First-principles data

monoclinic ordered In$_{0.5}$Al$_{0.25}$Ga$_{0.25}$As$_{0.75}$Sb$_{0.25}$ (No. 6) was studied in hybrid DFT (HSE06) (remark: doubtful: it includes the strain energy of another functional's geometry), where its E$_{mix}$ (ref. In$_2$Ga$_2$As$_3$Sb and In$_2$Al$_2$As$_3$Sb, both Pm) equals -3.171 meV atom⁻¹.